Computed values

- F_O in amorphous In-Ga-Zn-O (In:Ga:Zn = 2:3:1), at an O site originally bonded to Ga at 1.91 Å, Zn at 1.95 Å, Zn at 1.98 Å, In at 2.20 Å, Fermi level at the conduction band minimum, against ½F2 and ½O2: DFT (r2SCAN) (remark: a learned potential made the glass; not checked against measurements; one site in one model; a lower form of another sort isn't counted) formation energy (charge +1) -0.53 eV